Calculated properties

Compound	System	Functional	Remark	Core-level Ga 2p binding-energy shift (relative to its element's mean in the defect-free film) [eV]
a-In–Ga–Zn–O with cation ratio In:Ga:Zn = 1:3:2	Ga atom (neighbours O at 1.85, 1.95, 2.05 and 2.07 Å; H at 1.55 Å; nearest metal Ga at 3.06 Å; 1.55 Å from the defect) at interstitial H (charge -1; as H on metal; nearest metals Ga at 1.5 Å, Zn at 2.6 Å, Ga at 3.0 Å, Ga at 3.0 Å and Ga at 3.1 Å)	r2SCAN ΔSCF	not checked against measurements; a learned potential made the glass; usually not the lowest form at this charge; without the cell's charged background, about 0.2 eV higher per unit of positive charge	-0.35